With HSE06, we obtain for an O vacancy with added F near the interface of amorphous HfO2 on amorphous SiO2 (0.8 Å into the amorphous SiO2 from interface 1) (remark: one site in one model; not checked against measurements) a passivation reaction energy referenced to F2 molecules, with the Fermi level at mid-gap of amorphous HfO2 (negative = exothermic) of -4.13 eV and a passivation reaction energy with HF as source and 1/2 H2 as by-product, EF at mid-gap of amorphous HfO2 (negative if exothermic) of -1.23 eV.
With PBEsol on HSE06 geometries, we obtain for a pair made of vanadium substituting for Si and Be substituting for Si in 4H-SiC (4H polytype, charge -2, spin 1/2, on the hexagonal site of Si and the quasi-cubic site of Si, about Cs symmetry, nucleus: Be with 4 C at 1.88 to 1.96 Å, part of the defect, 2.9 Å from the atom with the most spin) an A_iso(⁹Be) of 0.45 MHz, an axial hyperfine constant (A∥ − a_iso)/2 of the ⁹Be nucleus of -0.38 MHz, a quadrupole interaction constant eQV_zz/h for ⁹Be of 0.49 MHz and a net unpaired spin inside the atomic Voronoi polyhedron of -0.004 electrons.
With LDA, we obtain for a bilayer of ZrSSe (S-Zr-Se from the bottom) on ZrSSe (Se-Zr-S from the bottom) in AcB CaB stacking (sites lettered from the bottom, anions in capitals) (remark: not checked against measurements) an E_VBM − E_vac (top side) of -5.929 eV and a CBM energy referenced to the top-surface vacuum level of -5.509 eV.
With RPBE//rev-vdW-DF2, we obtain for the surface step SiH2I2* → SiH2I* + I* on the Ni termination of δ-Ni2Si(100) (cell axes b < a < c) covered beforehand with 2.9 CH2CHCH2 per nm² (1.05 nm² cell) (remark: the layer rearranges into a higher form than its reference, and a lower one may exist; the barrier may be too high, as the path starts above the reactants' lowest state; the saddle has no imaginary mode on a rigid slab; the barrier may be too low, as DFT didn't follow the whole path) a reverse barrier height, Eb,rev, from products at infinite separation on the surface of 1.40 eV.
With rev-vdW-DF2, we obtain for Ni(C2H5)Cl* dissociation to NiCl* + C2H5* on NiAl(100)-Al (remark: this method puts whole depositions too far uphill) a reaction energy E_rxn, non-interacting separate adsorbates of -0.16 eV.
Calculations on the reaction O-H* + InMe3 → O-InMe2* + CH4 (first ligand exchange) on hydroxylated α-Al2O3(0001), with 5.1 terminal OH and 5.1 bridging OH per nm² (1.37 nm² cell) with HSE06-D3(BJ)//r2SCAN+rVV10 (remark: not checked against measurements; includes a rearrangement after desorption) yield an energy required to desorb the gaseous product of -0.46 eV.
Calculations on Be on Al's site next to O on As's site in zinc-blende AlAs (F-43m) (charge 0, C3v symmetry) with PBEsol at r2SCAN's lattice yield an average O–Al bond length (3 bonds of the defect O, 64-site supercell, single k-point) of 1.925 Å and an average Be–As bond length (3 bonds of the defect Be, 64-site supercell, single k-point) of 2.207 Å.
Calculations on Hf0.75Zr0.25O2 in the tetragonal P42/nmc phase with 3.12% silicon substitution on the cation sublattice (stress-free, one quasi-random Hf23Zr8SiO64 cell) with PBEsol (remark: not checked against measurements; the tetragonal cell is distorted, and is tetragonal only on average) yield a shortest cell edge in the pseudocubic setting of 5.049 Å, a bpc (apc ≤ bpc ≤ cpc) of 5.067 Å and a pseudocubic long-axis length of 5.192 Å.
Calculations on an ordered monolayer of the carboxylic acid C8H8O2 (R-COOH → RCOO* + ½ H2, R = benzyl) on adsorbate-free Ru(0001) surface (4.54 molecules per nm², 2 per cell) with optB88-vdW on rev-vdW-DF2 geometries (remark: this kind of calculation missed its lab check; such changes were mostly too negative; noisy by about 0.05 eV) yield a Φ_coated − Φ_uncoated of -1.33 eV.
Calculations on a Zn atom (neighbours O at 1.94, 1.99, 2.08 and 2.17 Å; H at 1.85 Å; nearest metal In at 3.08 Å; 1.85 Å from the defect) at interstitial H (charge -1; as H on metal; nearest metals Zn at 1.8 Å, In at 1.9 Å, Ga at 2.6 Å, Ga at 3.0 Å and In at 3.0 Å) in amorphous 3:2:1 indium-gallium-zinc oxide with r2SCAN (remark: such values missed their lab check; a learned potential made the glass; usually not the lowest form at this charge; the sign means little, as η is near 1) yield a C_Q(⁶⁷Zn) of -19.4 MHz and a η (EFG) of 0.89.
Calculations on the reaction CH3* + H* → CH4(g) (recombinative desorption) at two bonded surface atoms (Ga-CH3 and N-H) on otherwise bare GaN(10-10) surface under −1.5% biaxial strain (1.28 nm² cell) with RPBE//r2SCAN+rVV10 (remark: not checked against measurements) yield a reaction energy ΔEr to the isolated products of 1.13 eV, a ΔE_rxn (adsorbed products, before desorption) of 1.25 eV and a ΔE_des of the gaseous product of -0.12 eV.
With ωB97M-V with measured sublimation enthalpies, we obtain for the reaction MoCp(CO)2(NO)(g) + 7/2 O3(g) → Mo(s) + 4 CO2(g) + 3 CO(g) + 1/2 N2(g) + 5/2 H2O(g) (remark: this method missed its lab check) a 298 K reaction enthalpy of -30.59 eV.
With DD-r2SCAN, we obtain for Mo_Ga in beta-Ga2O3 (C2/m, monoclinic) (on the Ga site with 6 O neighbours at a mean 2.00 Å, net spin 0 μB at charge +3 and 1 μB at charge +2, in a metastable form at charge +3) (remark: the host also self-traps holes; such barriers missed their lab check, and real ones can be far lower) a hole capture barrier Eb (classical, CCD, initial charge state q = +2) of 0.06 eV and a nonradiative hole capture barrier in the Marcus approximation, charge state +2 before capture of 0.04 eV.
With r2SCAN, we obtain for an O atom (bonded to 1 Ga and 3 Zn; 3.54 Å from the defect) at interstitial H (charge +1; as a hydroxyl; nearest metals Zn at 2.3 Å, Ga at 2.3 Å, Zn at 2.4 Å, Ga at 2.6 Å and Ga at 2.6 Å) in amorphous ternary oxide containing gallium and zinc in a mole ratio of 1 to 1 (remark: not checked against measurements; a learned potential made the glass; without the cell's charged background, about 0.2 eV higher per unit of positive charge; with the core hole its sign may differ) an initial-state O 1s binding energy relative to the average for oxygen in the defect-free film of 0.45 eV and an initial-state O 1s core-level shift (CLS) from the same atom's binding energy in the pristine structure of 0.23 eV.
With PBEsol ΔSCF on HSE06 geometries, we obtain for a Si atom (bonded to 3 Si at 2.35 to 2.50 Å; 2.0 Å from the defect's centre; 7.6 Å into the Si0.75Ge0.25 from the other interface) at a Si vacancy (charge -1; spin moment 1 μB; 7.6 Å into the Si0.75Ge0.25 from the interface) in a stack of pseudomorphic Si0.75Ge0.25 on Si(001) (remark: atoms' shifts narrowly missed their lab check; one small model of the interface; the mean of any spin-split line; includes a move of the unpaired electrons, which photoemission may not show; the frozen core made Si's shifts 12% too large in test molecules) a Si 2p core-level shift relative to the mean binding energy inside defect-free Si0.75Ge0.25 of -0.31 eV.
Calculations on the reaction O-H* + CoCp2 → O-Co(C5H5)* + CpH (first ligand exchange) on hydroxylated monoclinic HfO2(-111) with 2.3×10¹⁴ cm⁻² terminal and 2.3×10¹⁴ cm⁻² bridging OH groups (1.31 nm² cell) with transition-state theory on r2SCAN+rVV10 (remark: this method missed its lab check on barriers; a higher saddle may lie on the way; a spin crossing wasn't calculated; the barrier may be largely the molecule's release from another site) yield a log10 of the rate constant in s⁻¹ from the adsorbed state at 100 °C of -1.6, a log10 of the rate constant in s⁻¹ from the adsorbed state at 200 °C of 1.6, a log10 of the rate constant in s⁻¹ from the adsorbed state at 300 °C of 3.7 and a log10 of the rate constant in s⁻¹ from the adsorbed state at 400 °C of 5.1.
Calculations on an ordered monolayer of the carboxylic acid C19H38O2 (R-COOH → RCOO* + ½ H2, R = octadecyl) on bare WC(0001), ending in W (3.9 molecules per nm², 2 per cell) with rev-vdW-DF2 (remark: not checked against measurements; a carboxylate has bent over, and binds through its carbon too) yield a per-molecule reaction energy ΔEr (from the uncoated surface and gaseous reactant, ΔEr < 0 favorable) of -3.43 eV and an energy change per unit area on reaction of the gas with the uncoated surface (negative if energy is released) of -13.4 eV/nm².
Calculations on O on P's site next to a vacancy of Ga in zinc-blende GaP (F-43m) (charge -1, spin 1/2, about C1 symmetry, nucleus: Ga with 4 P at 2.33 to 2.38 Å, 2.33 Å from the atom with the most spin) with HSE06 yield a net unpaired spin inside the atomic Voronoi polyhedron of 0.008 electrons, an integrated s spin density inside the atomic PAW sphere of -0.003 electrons and an atomic d spin population ρd (PAW sphere) of 0.007 electrons.
With HSE06 on r2SCAN geometries, we obtain for an O atom (bonded to 3 In at 2.07 to 2.29 Å) in amorphous ternary oxide containing indium and gallium in a mole ratio of 1 to 1 (defect-free, quenched sample 5) (remark: such values missed their lab check; a learned potential made the glass) a ¹⁷O quadrupolar coupling constant C_Q of 4.02 MHz.
With harmonic transition-state theory on r2SCAN+rVV10//rev-vdW-DF2, we obtain for hydrogen loss from adsorbed HCOOH (HCOOH* → COOH* + H*) on the Rh(211) slab carrying 1.7 preadsorbed C5H4Me groups per nm² (1.78 nm² cell) (remark: the same calculation in rev-vdW-DF2 missed its lab check on clean surfaces' barriers; the layer has a lower arrangement that the search missed; no saddle, as the path falls straight to the products; the slab's lower magnetic state isn't used) a log₁₀ of the forward rate constant kf (s⁻¹) at 200 °C of 13.0, a log₁₀ of the forward rate constant kf (s⁻¹) at 300 °C of 13.1, a log₁₀ of the forward rate constant kf (s⁻¹) at 400 °C of 13.1 and a log10 of the reverse rate coefficient in s⁻¹ per surface site at 300 °C, for unit coverages of the reacting species of 5.2.
Calculations on the reaction Ru(acac)(CO)* → Ru(acac)* + CO* on Al/Ru-terminated RuAl(110) (acac: acetylacetonate) with rev-vdW-DF2 (remark: this method missed its lab check) yield an ETS − EIS, with the adsorbed reactant as initial state of 0.52 eV.
With DD-RSH-CAM, we obtain for Rh on Hf's site in HfZrO4 (P21) (an ordered alloy) a Rh–O nearest-neighbour bond length for charge 0 of 1.93 Å, a Rh dopant offset from the lattice site at q = 0 of 0.28 Å, a Rh–O nearest-neighbour bond length for charge -1 of 1.98 Å, a Rh dopant offset from the lattice site at q = -1 of 0.34 Å, a Rh–O nearest-neighbour bond length for charge -2 of 2.07 Å and a Rh dopant offset from the lattice site at q = -2 of 0.29 Å.
Calculations on initially bare rutile SnO2(110), after replacing 0.8 O per nm² by 2 Br each (1.29 nm² cell) with RPBE//r2SCAN+rVV10 (remark: sensitive to the slab's thickness) yield a change in the vacuum level from the unmodified surface, with potentials aligned deep in the slab of 0.09 eV.
With ωB97M-V/C-PCM//B3LYP-D4, we obtain for the aqueous reaction B(NH2)2(NHB(NH2)2) + H2O → B(NH2)3 + B(OH)(NH2)2 (undissociated molecules at 1 mol/L in pure water, no explicit solvent) (remark: checked against only a few measurements) a Gibbs free energy change for the reaction at 25 °C of -50.6 kJ/mol.
With PBEsol ΔSCF on r2SCAN+rVV10 geometries, we obtain for a C atom (in C9H21O3Ti; bonded to 3 H and C; one of 6 alike) of the adsorbed product of the step O-H* + Ti(OiPr)4 → O-Ti(OiPr)3* + iPrOH on hydroxylated monoclinic ZrO2(001) surface (7.5 bridging OH/nm²) (coverage 0.93 per nm²) (remark: its lab check passed, but had no case like this; the product may have lower forms) a C 1s core ionization energy (relative to the vacuum level of the surface with no adsorbate, calibrated using one experimental peak) of 289.67 eV.
Calculations on a free-standing (111) slab, 0.71 nm thick, of Au (Fm-3m, cubic) (3 atomic layers, with 6.8 H atoms/nm² adsorbed in an ordered layer on the top face, 300 K, current along [10-1], by projection on atomic spheres) with r2SCAN (remark: the adsorbed layer is unstable against desorbing as molecules) yield a relative contribution of adsorbed hydrogen to the ballistic conductance of 1.6 %, a relative contribution of atomic layer 1 from the top to the ballistic conductance of 30.3 %, a relative contribution of atomic layer 2 from the top to the ballistic conductance of 32.3 % and a relative contribution of atomic layer 3 from the top to the ballistic conductance of 35.8 %.
Calculations on B_N in h-BN (at the measured lattice, charge -1, spin 1/2, about C3v symmetry, nucleus: B with 3 N at 1.45 Å, 2.87 Å from the atom with the most spin) with r2SCAN on HSE06 geometries (remark: in a test radical the isotropic part was over 25% off the all-electron value) yield an a_iso(¹¹B) of -1.41 MHz and an axial part b of the boron-11 hyperfine tensor (where A∥ = a + 2b) of 0.76 MHz.
Calculations on a Zn atom (bonded to 4 O; 3.75 Å from the defect) at interstitial H (charge -1; as H on metal; nearest metals In at 1.8 Å, Zn at 1.8 Å, Zn at 2.8 Å, Zn at 2.9 Å and Zn at 3.0 Å) in amorphous ternary oxide containing indium and zinc in a mole ratio of 1 to 5 with LAK on r2SCAN geometries (remark: such values missed their lab check; a learned potential made the glass; usually not the lowest form at this charge) yield a C_Q(⁶⁷Zn) of -20.8 MHz.
Calculations on gaseous La(NMe2)3 (name: tris(dimethylamido)lanthanum) with ωB97M-V//ωB97X-D3(BJ) yield an E(cation, optimized) − E(cation, neutral geometry) of -0.65 eV and an E(anion, optimized) − E(anion, neutral geometry) of -0.10 eV.
With HSE06, we obtain for a Zn vacancy near the interface of amorphous HfO2 on amorphous InGaZn4O7 (2.2 Å into the amorphous InGaZn4O7 from interface 1) (remark: one site in one model; the glass itself may hold the carrier; the defect moves or rebonds away from this site; includes a wider rearrangement of the stack; this method missed its lab check) a thermodynamic transition level ε(+1/-2) relative to the valence band maximum of amorphous InGaZn4O7 of 1.49 eV.
With RPBE, we obtain for Nb6 cluster on Ag(111) (lowest form found, unreacted with the surface) (remark: the same calculation in r2SCAN+rVV10 missed its lab check) an Eb/n relative to isolated adatoms (positive = attractive) of 2.41 eV, a dissociation energy for loss of one atom as an isolated adatom of 2.49 eV, an E/atom above the bulk metal of 1.83 eV, a per-atom atomization energy of the supported cluster, to free atoms and the bare surface of 4.55 eV, a binding energy relative to separate adsorbed clusters of 4 and 2 atoms (positive if bound) of 2.18 eV and a binding energy relative to separate adsorbed clusters of 3 and 3 atoms (positive if bound) of 2.50 eV.
Calculations on Ir on Ti's site in tetragonal SrTiO3 (I4/mcm) (charge -1) with r2SCAN yield an avg. Bader charge (6 O sites, 2.0 Å from defect center) of -1.21 e, an avg. Bader charge (8 Sr sites, 3.4 Å from defect center) of 1.62 e and an avg. Bader charge (3 Ti sites, 3.9 Å from defect center) of 2.27 e.